First-principles data

Compound & Case & Method & Remark & log10(θ) at adsorption-desorption equilibrium for the intact molecule, 250 °C, reactions ignored \\
\hline
bare Cu(111) slab & 3-hexyne adsorbed, 0.88 nm² slab cell, gas phase at 10 Pa & transition-state theory on optB88-vdW//r2SCAN+rVV10 & not checked against measurements & -1.6 \\
amorphous SiO$_{2}$ with 4.1 OH per 100 Å² of surface & butanal adsorbed, 1.45 nm² slab cell, gas phase at 10 Pa & transition-state theory on optB88-vdW//r2SCAN+rVV10 & not checked against measurements; one patch of a glass that a learned potential made; the slab has a lower form & -1.5 \\